DFT results

low-cristobalite SiO2(101) surface with 4.9 Cl per 100 Å², etch step (*O)3SiCl + HF(g) + H2O(g) → (*O)3SiF + HCl(g) + H2O(g) (HF replacing Cl, with H2O as the proton's relay), 1.63 nm² cell | HSE06-D3(BJ)//r2SCAN+rVV10 (remark: not checked against measurements) | coadsorption energy E_coads of both reactant molecules (negative = bound): -0.70 eV | overall reaction energy (isolated reactants to isolated products): -0.42 eV | final-state energy relative to the separated reactants (products still adsorbed): -1.01 eV | product desorption energy (total for both gas molecules): 0.59 eV